Within r2SCAN+rVV10, Ge4SSe3 in Pm (+2% uniaxial strain along [010], other dimensions held) is found to have a mean distance to the nearest neighbour of 2.511 Å, a shortest distance from Se to its first shell of neighbours of 2.553 Å and a longest distance from Se to its first shell of neighbours of 2.571 Å. Within PBEsol, CoFe₃Ni₄Pt₄ in Pmm2 (applied [001]–[100] shear of +5.4%) is found to have a mean distance to the nearest neighbour of 2.502 Å, a shortest distance from Pt to its first shell of neighbours of 2.490 Å and a longest distance from Pt to its first shell of neighbours of 2.730 Å. Within PBEsol, HfSn3O8 in Cmmm (-2.25% biaxial strain in the (100) plane, other dimensions held) is found to have a mean distance to the nearest neighbour of 2.032 Å, a shortest distance from Hf to its first shell of neighbours of 2.025 Å and a longest distance from Hf to its first shell of neighbours of 2.054 Å. Within r2SCAN, AlCo₂Sn₂ in P3̄m1 ((101̄0) plane strained biaxially by +2%, remaining dimensions unchanged) is found to have a mean distance to the nearest neighbour of 2.552 Å, a shortest distance from Sn to its first shell of neighbours of 2.575 Å and a longest distance from Sn to its first shell of neighbours of 3.036 Å. Within r2SCAN, C₇Hf₃Si₄ in R3m (lattice fixed to that of Ti₃Si₄C₇) is found to have a mean distance to the nearest neighbour of 1.901 Å and a mean distance from the Hf site to its 4 nearest neighbours of 2.057 Å. Within PBEsol, hexagonal beta-CCuNS ([11̄00] axis strained by -2.4%, remaining dimensions unchanged) is found to have a mean distance to the nearest neighbour of 1.466 Å, a shortest distance from N to its first shell of neighbours of 1.174 Å and a longest distance from N to its first shell of neighbours of 1.174 Å. Within r2SCAN, Sr2VGeO6 in Fm-3m (+0.75% shear strain between [001] and [110]) is found to have a mean distance to the nearest neighbour of 2.049 Å. Al₄AsNP₂ in Pm (lattice fixed to that of Ga₄NP₂As) was studied in PBEsol, where its mean distance to the nearest neighbour equals 2.161 Å. Within PBEsol, Co₅In₂Ni in R3m ((101̄0) plane strained biaxially by +2%, remaining dimensions unchanged) is found to have a mean distance to the nearest neighbour of 2.513 Å, a shortest distance from Co to its first shell of neighbours of 2.420 Å and a longest distance from Co to its first shell of neighbours of 2.797 Å. Within r2SCAN, tetragonal Mo2B in I4/mcm (+3% biaxial strain in the (100) plane, other dimensions held) is found to have a mean distance to the nearest neighbour of 2.410 Å, a shortest distance from Mo to its first shell of neighbours of 2.410 Å and a longest distance from Mo to its first shell of neighbours of 3.137 Å. CuLa₂Ni in Amm2 (applied [100]–[001] shear of +2.25%) was studied in r2SCAN, where its mean distance to the nearest neighbour equals 2.794 Å, its shortest distance from Ni to its first shell of neighbours equals 2.657 Å and its longest distance from Ni to its first shell of neighbours equals 3.411 Å. BaS₄Sn₃ in Cmmm (lattice fixed to that of BaPb₃S₄) was studied in r2SCAN, where its mean distance to the nearest neighbour equals 3.004 Å and its mean distance from the Sn site to its 6 nearest neighbours equals 3.019 Å. AgAuIn₄Pd₆ in P3m1 (lattice fixed to that of AuAgCu₆In₄) was studied in r2SCAN, where its mean distance to the nearest neighbour equals 2.686 Å and its mean distance from the Pd site to its first shell of neighbours equals 2.887 Å. Within r2SCAN+rVV10, Se₈TaTi₃ in P3̄m1 (lattice fixed to that of Hf₃TaSe₈) is found to have a mean distance to the nearest neighbour of 2.600 Å and a mean distance from the Ti site to its 6 nearest neighbours of 2.589 Å. Within r2SCAN, C₄SiTa₂V in P3m1 (lattice fixed to that of Ta₂NbSiC₄) is found to have a mean distance to the nearest neighbour of 2.005 Å and a mean distance from the V site to its 4 nearest neighbours of 2.017 Å. Within PBEsol, BaMo₂O₁₁Se₂ in Cmc2₁ ((010) plane strained biaxially by +2.25%, remaining dimensions unchanged) is found to have a mean distance to the nearest neighbour of 1.803 Å, a shortest distance from Mo to its first shell of neighbours of 1.721 Å and a longest distance from Mo to its first shell of neighbours of 2.231 Å.